Formula; Method; Remark; Energy of the substitutional Co above the most stable state of Co there [eV]; Energy of the Co interstitial or interstitialcy above the most stable state of Co there [eV]
Co diffusion along the bcc Nb Σ5[001](310) STGB; RPBE; "the same calculation in r2SCAN missed its lab check; metastable, as the host can rebuild around the defect"; 0.31; 0.00